Simulation summary

CoSi(100) slab (No. 62), slab thickness = 5.3 Å | PBEsol | density of states within about 0.2 eV of the Fermi level 0.891 states/eV per atom | spin polarisation near the Fermi level -34.66 % | largest spin moment on one atom 0.881 μB
Mg₂PdY (No. 63), Au dopant on a Pd site (Au_Pd), sublattice concentration 1/6 | r2SCAN | substitution energy -0.05 eV
AsBaO₆Sb(112̄0) slab (No. 149), slab thickness = 7.7 Å | r2SCAN | ionization potential 7.16 eV
hexagonal Ni₃Sn, Ag dopant on a Sn site (Ag_Sn), sublattice concentration 1/6 | r2SCAN | substitution energy 1.70 eV
Br₄CsGa(100) slab (No. 62), slab thickness = 18.2 Å | HSE12 | electron affinity 2.39 eV
Co2NiAg (P4/mmm) | PBEsol+DMFT | largest lasting moment of a d shell in the paramagnet 1.487 μB | largest instantaneous moment of a d shell 1.806 μB
O₃Sn₂Zn (No. 31) | rVV10 | volume 19.4 Å³ per atom
AgCrSe₃Sr (No. 11), Pb dopant on an Ag site (Pb_Ag), sublattice concentration 1/4 | PBEsol+DMFT | largest lasting moment of a d shell in the paramagnet 4.073 μB | largest instantaneous moment of a d shell 4.176 μB